* Ag$_2$PbSiO$_4$ (I$\bar{4}$, No. 82), at 12 GPa: DFT-r2SCAN average volume per atom 13.0 Å^3/atom
* C$_7$H$_6$N$_4$S (P$\bar{1}$, No. 2), at 0.5 GPa: HSE06+D3(BJ) computed smallest valence-to-conduction band gap at the same k-point 2.913 eV